Simulation summary

formula	system	theory	remark	average BEC of Ta along a [e]	⟨Z*_bb⟩ of Ta [e]	mean tantalum Born dynamical charge along c [e]	average BEC of O along a [e]	⟨Z*_bb⟩ of O [e]	mean oxygen Born dynamical charge along c [e]
KTaO3 (perovskite, 8 f.u. cell, 4 Na in place of K)	orthorhombic Pmm2, single special quasirandom structure, stress-free, pseudocubic axes a ≤ b ≤ c	PBEsol on r2SCAN+rVV10 geometries	not checked against measurements; functionals give different space groups	8.65	8.60	8.66	-3.26	-3.25	-3.27